Formula & Case & Method & Remark & Result \\
\hline
(101) surface of α-cristobalite SiO2 with a single-silanol density of 4.9 nm⁻² & etch step (*O)2SiCl2 + HCl(g) → (*O)SiCl3 + *OH (HCl breaking the Si-O back bond; once the site has reacted with 1 HCl), in-plane cell area of 1.63 nm² & r2SCAN+rVV10 & not checked against measurements & E_ads = E(surface + reactant) − E(surface) − E(reactant) -0.44 eV; ΔE_rxn from isolated reactants to product 0.70 eV; reaction energy from separated reactants to product at the most favorable site found -0.01 eV \\
Si(100)-(2×1), with one I on each dimer atom & etch step (*Si)2(*SiI)SiI + H2O(g) → (*Si)2SiI(OH) + *SiHI (H2O breaking the Si-Si dimer bond), 1.18 nm² cell & RPBE//r2SCAN+rVV10 & not checked against measurements; includes the strain of a crowded layer & E_ads = E(surface + reactant) − E(surface) − E(reactant) 0.02 eV; ΔE_rxn from isolated reactants to product 1.49 eV \\
Ge(110) capped by a monolayer of H, one on each topmost Ge & etch step Br2(g) → Br (on a further H) + Br (on the site's own Ge and its neighbour Ge), with the surface's Ge-Ge (the named bond) and Ge-Ge and Ge-H parted, which frees HBr (the first reaction of Br2 near the Ge-Ge back bond of (*Ge)(*GeH)GeBr2; once the site has reacted with 1 HBr), cell area 1.36 nm² & rev-vdW-DF2//r2SCAN+rVV10 & not checked against measurements & E_ads of the reactant prior to reaction (more negative = stronger binding) -0.50 eV; reaction energy referenced to the separated reactants -1.15 eV \\
β-Si3N4(0001) terminated with 6.0 NH2 and 6.0 NH groups per nm² & reaction N-H* + Co(iPr-amd)2 → N-Co(iPr-amd)* + HiPr-amd (first ligand exchange; iPr-amd = N,N'-diisopropylacetamidinato), surface supercell of 1.50 nm² & ωB97M-V//r2SCAN+rVV10 & not checked against measurements; a structure isn't fully relaxed & adsorption energy before reaction, E(adsorbed) − E(separated) -1.07 eV; reaction energy after desorption of the gaseous product, relative to the separated reactants 0.35 eV; ΔE_rxn from the separated reactants to the separated products, at the most favourable site found 0.00 eV; ΔE_rxn from the separated reactants to the adsorbed products, prior to desorption -0.77 eV \\